Calculated properties

r²SCAN gives Ca5NpN5 (C2/m, no. 12) a formation energy of -1.3 eV per atom.
r²SCAN gives BaTl4 (C2/m) a formation energy of -0.3 eV per atom.
r2SCAN+rVV10 predicts that SrGa2Se4 (I422, no. 97) has a formation energy of -1.2 eV per atom.
r2SCAN+U+rVV10 gives Pu2VCl8 (C2/m, no. 12) a formation energy of -2.2 eV per atom.
r2SCAN+rVV10 gives K3Sc3UTe8 (R-3m, no. 166) a formation energy of -1.4 eV per atom.
r²SCAN predicts that SrRhCu (C2/m, no. 12) has a formation energy of -0.2 eV per atom.
r2SCAN+U predicts that NaGdCoWO6 (P21, no. 4) has a formation energy of -2.5 eV per atom.
r²SCAN gives AgTiMoO6 (P1) a formation energy of -2.0 eV per atom.
r2SCAN+rVV10 gives PdSe2 (R-3m, no. 166) a formation energy of -0.3 eV per atom.
r²SCAN predicts that TaNb3 (Fm-3m, no. 225) has a formation energy of 0.0 eV per atom.
r²SCAN gives Zr4AuC2 (Cmcm, no. 63) a formation energy of -0.8 eV per atom.
r2SCAN+rVV10 predicts that Rb4OsN3 (P-1) has a formation energy of -0.2 eV per atom.